## Cu-for-Si substitution at the Σ5 (310)[001] STGB of fluorite NiSi2, Si-site substitution, d = 1.8 Å from the GB plane, GB area per solute 0.92 nm²
r²SCAN results
remark: not checked against measurements
segregation energy from a substitutional site in bulk NiSi2 (negative if bound): 0.40 eV